DFT results

We ran PBE on MgBeO$_{2}$ (Cm) and found that its average bond length from Be to its 4 closest atoms is 1.739 Å and its average bond length from Mg to its 4 closest atoms is 1.939 Å.